BaLaGa₃O₇ (Cmm2), (221) surface plane | DFT-r2SCAN | γ_surf 1.05 J/m^2
Ba9La2Ti12O36 (Cm), (22-1) surface | DFT-r2SCAN | γ_surf 1.01 J/m^2
Y₂Sc₂Te₃Se₂S₂ (P2/m), (001) surface plane | DFT-r2SCAN | γ_surf 0.31 J/m^2
ordered Hf₁.₅Zr₀.₅NbAl (Pmmm), (112) surface plane | DFT-r2SCAN | γ_surf 1.97 J/m^2